We ran rev-vdW-DF2 on the elementary step SiHCl3* → SiHCl2* + Cl* on the Ni/Si-terminated NiSi(111) surface precovered by 1.9 Me-amd nm⁻² (1.54 nm² cell, Me-amd: N,N'-dimethylacetamidinate) (remark: not checked against measurements; the layer rearranges into a higher form than its reference, and a lower one may exist; the search may have missed a lower arrangement of the layer) and found that its ΔE_r (each adsorbed species calculated separately) is -1.17 eV.